Calculated properties

| crystal | system | method | remark | bulk-referenced electron affinity (positive polarization face) [eV] | bulk-referenced electron affinity (negative polarization face) [eV] |
|---|---|---|---|---|---|
| slab model of the orthorhombic Pca21 Hf₀.₅Zr₀.₅O₂ (101) surface (free-standing, 8 cation layers) | spontaneous polarization along c, Hf/Zr/Hf/Zr plane sequence, top and bottom surfaces each with 1 HCl added per 37 Å² | r2SCAN+rVV10 | not checked against measurements; it may have no barrier to the lower form; sensitive to the arrangement of H; only metastable; the k-mesh can miss a band edge | 2.63 | 4.56 |